DFT results

| Crystal | Space group | Method | Remark | Energy of formation [eV per atom] |
|---|---|---|---|---|
| cubic PtCuGaMg | F-43m, no. 216 | vdW-DF2 | doubtful: it includes the strain energy of another functional's geometry | -0.3 |